rev-vdW-DF2 with spin-orbit coupling gives a parallel heterobilayer of SnS2 on GaS with AbbA BcA stacking (stacking sequence read from the bottom up, capital letters denote anions, lattice-matched by strain) (remark: not checked against measurements) a valence band maximum relative to the vacuum above (at 0.24 of the way from Γ to K) of -6.349 eV, a share of the valence band maximum on layer 1 from the bottom of 90 %, a share of the valence band maximum on layer 2 from the bottom of 10 %, a conduction band minimum relative to the vacuum above (at M) of -5.397 eV, a share of the conduction band minimum on layer 1 from the bottom of 3 % and a share of the conduction band minimum on layer 2 from the bottom of 97 %.
PBEsol with spin-orbit coupling gives monolayer NbOCl2 in the NbOI2 structure (+2% in-plane biaxial strain, relaxed starting from a polar phase) (remark: not checked against measurements) a valence band maximum relative to the vacuum above (at X) of -5.888 eV and a conduction band minimum relative to the vacuum above (at Y) of -4.970 eV.
HSE06 on r2SCAN+rVV10 geometries predicts that a 4-layer stack of H-MoTe2 in AbA BcB CaC AbA stacking (anion positions in capital letters, lowest atomic plane first) (remark: not checked against measurements) has a valence band maximum relative to the vacuum above (at K) of -5.208 eV, a share of the valence band maximum on layer 1 from the bottom of 0.00 %, a share of the valence band maximum on layer 2 from the bottom of 0.00 %, a share of the valence band maximum on layer 3 from the bottom of 1 %, a share of the valence band maximum on layer 4 from the bottom of 99 % and a conduction band minimum relative to the vacuum above (at 0.60 of the way from Γ to K) of -3.871 eV.
LDA gives a 5-layer stack of WS2 in AbA BcB CbC BaB AbA stacking (sites lettered from the bottom, anions in capitals) (remark: not checked against measurements) a valence band maximum relative to the vacuum above of -5.334 eV and a conduction band minimum relative to the vacuum above of -4.403 eV.
HSE06 on r2SCAN+rVV10 geometries predicts that an anti-aligned SnSe2 bilayer in the AbC AcB registry (out-of-plane pressure of 8 GPa, stacking labeled bottom to top, anions in uppercase) (remark: not checked against measurements) has a valence band maximum relative to the vacuum above (at 0.39 of the way from Γ to K) of -6.190 eV, a share of the valence band maximum on layer 1 from the bottom of 51 %, a share of the valence band maximum on layer 2 from the bottom of 49 %, a conduction band minimum relative to the vacuum above (at M) of -5.085 eV, a share of the conduction band minimum on layer 1 from the bottom of 28 % and a share of the conduction band minimum on layer 2 from the bottom of 72 %.
HSE06 on r2SCAN+rVV10 geometries predicts that a 5-layer stack of MoS2 in AbA CaC AbA BaB AbA stacking (anion positions in capital letters, lowest atomic plane first) (remark: not checked against measurements) has a valence band maximum relative to the vacuum above (at Γ) of -5.775 eV, a share of the valence band maximum on layer 1 from the bottom of 5 %, a share of the valence band maximum on layer 2 from the bottom of 24 %, a share of the valence band maximum on layer 3 from the bottom of 39 %, a share of the valence band maximum on layer 4 from the bottom of 26 % and a share of the valence band maximum on layer 5 from the bottom of 6 %.
rev-vdW-DF2 with spin-orbit coupling gives a 3-layer stack of BN in Ab Bc Ca stacking (sites lettered from the bottom, anions in capitals) (remark: not checked against measurements) a valence band maximum relative to the vacuum above (at K) of -5.764 eV, a share of the valence band maximum on layer 1 from the bottom of 100 %, a share of the valence band maximum on layer 2 from the bottom of 0.00 %, a share of the valence band maximum on layer 3 from the bottom of 0.00 %, a conduction band minimum relative to the vacuum above (at M) of -1.555 eV and a share of the conduction band minimum on layer 1 from the bottom of 13 %.
r2SCAN+rVV10 predicts that MoSe2 (4 layers, AbA CaC AbA BcB polytype) (anion positions in capital letters, lowest atomic plane first) (remark: not checked against measurements) has a valence band maximum relative to the vacuum above (at Γ) of -5.303 eV, a share of the valence band maximum on layer 1 from the bottom of 6 %, a share of the valence band maximum on layer 2 from the bottom of 30 %, a share of the valence band maximum on layer 3 from the bottom of 47 %, a share of the valence band maximum on layer 4 from the bottom of 17 % and a conduction band minimum relative to the vacuum above (at 0.56 of the way from Γ to K) of -4.174 eV.
r2SCAN+rVV10 predicts that a stack of α-In2Se3-type In2S3 (fourfold side down), α-In2Se3-type In2S3 (fourfold side up) and α-In2Se3-type In2S3 (fourfold side up) (bottom to top) in AbBcA BaCcB CbAaC stacking (anion positions in capital letters, lowest atomic plane first) (remark: not checked against measurements; rough, as the gap is nearly or fully closed) has a valence band maximum relative to the vacuum above (at 0.39 of the way from Γ to K) of -4.208 eV, a share of the valence band maximum on layer 1 from the bottom of 48 %, a share of the valence band maximum on layer 2 from the bottom of 52 %, a share of the valence band maximum on layer 3 from the bottom of 0.00 %, a conduction band minimum relative to the vacuum above (at Γ) of -4.134 eV and a share of the conduction band minimum on layer 1 from the bottom of 1 %.
rev-vdW-DF2 with spin-orbit coupling gives WSSe on WSe2 (bilayer, AbA BcB, S-W-Se bottom to top) (stacking sequence read from the bottom up, capital letters denote anions, lattice-matched by strain) (remark: not checked against measurements) a valence band maximum relative to the vacuum above (at K) of -4.495 eV, a share of the valence band maximum on layer 1 from the bottom of 100 %, a share of the valence band maximum on layer 2 from the bottom of 0.00 %, a conduction band minimum relative to the vacuum above (at K) of -3.740 eV, a share of the conduction band minimum on layer 1 from the bottom of 0.00 % and a share of the conduction band minimum on layer 2 from the bottom of 100 %.
r²SCAN predicts that monolayer SnTe in the SnS structure (ε_armchair = -2%, zigzag axis fixed, relaxed from a polar configuration) (remark: not checked against measurements) has a valence band maximum relative to the vacuum above of -4.186 eV and a conduction band minimum relative to the vacuum above of -3.247 eV.
PBEsol with spin-orbit coupling predicts that ML SnS (SnS structure) (ε_armchair = +2%, zigzag axis fixed, relaxed from a polar configuration) (remark: not checked against measurements) has a valence band maximum relative to the vacuum above (at 0.79 of the way from Γ to X) of -4.524 eV and a conduction band minimum relative to the vacuum above (at 0.80 of the way from Γ to Y) of -3.358 eV.
PBEsol with spin-orbit coupling predicts that an α-In2Se3-type monolayer of In2Se3 (at +1% biaxial strain, relaxed from a polar start, fourfold metal below and sixfold above) (remark: not checked against measurements) has a valence band maximum relative to the vacuum above (at 0.35 of the way from Γ to M) of -6.369 eV and a conduction band minimum relative to the vacuum above (at Γ) of -5.612 eV.
r²SCAN gives a single layer of Ga2S3 adopting an α-In2Se3-type lattice (relaxed from a polar start, fourfold metal below and sixfold above) (remark: not checked against measurements) a valence band maximum relative to the vacuum above of -7.156 eV and a conduction band minimum relative to the vacuum above of -4.951 eV.
rev-vdW-DF2 with spin-orbit coupling predicts that a parallel bilayer of InSe in AbbA BccB stacking (at +1% biaxial strain, sites lettered from the bottom, anions in capitals) (remark: not checked against measurements) has a valence band maximum relative to the vacuum above (at 0.19 of the way from Γ to K) of -5.775 eV, a share of the valence band maximum on layer 1 from the bottom of 50 %, a share of the valence band maximum on layer 2 from the bottom of 50 %, a conduction band minimum relative to the vacuum above (at Γ) of -4.992 eV, a share of the conduction band minimum on layer 1 from the bottom of 48 % and a share of the conduction band minimum on layer 2 from the bottom of 52 %.
rev-vdW-DF2 predicts that a heterobilayer of PtS2 stacked on polar α-In2Se3 (commensurate 2×2/√3×√3 heterobilayer, twist angle 30°, strain applied to the polar layer, whose dipole points at PtS2 on its 4-fold coordinated face) (remark: not checked against measurements) has a valence band maximum relative to the vacuum above of -5.514 eV and a conduction band minimum relative to the vacuum above of -4.807 eV.